First-principles data

crystal & symmetry & experimental value & functional & calculated direct band gap [eV] & calculated band gap with SOC [eV] & volumetric mass density [g/cm³] & formation energy ΔE$_{cp}$ relative to the most competing phases [meV atom⁻¹] \\
\hline
ordered ZnTe$_{0.5}$Se$_{0.5}$ & P$\bar{4}$m2 & ZnTe0.5Se0.5 (alloy, F-43m): band gap = 2.12 eV & HSE06+D3 & 2.03 & 1.78 & 5.65 & 24 \\